DFT results

Ru(0001) slab with an ordered (2×2) overlayer of O adatoms in threefold hcp positions (¼ monolayer), surface Ru atom (bonded to 9 Ru, and to I of the adsorbate; 1.2 Å below the adsorbate-free surface's top heavy atom; one of 5 alike) beside reacted TiI4 (split into ITi (on O and Ru) and 3 × I (on Ru)), areal coverage of 0.99 per square nanometer by PBEsol ΔSCF on r2SCAN+rVV10 geometries (remark: its lab check passed, but had no case like this; other products may be lower) -> BE(Ru 3d5/2) relative to the Fermi edge with single-line experimental calibration 279.71 eV, binding energy offset of the ruthenium 3d5/2 photoemission peak from the substrate's own peak -0.28 eV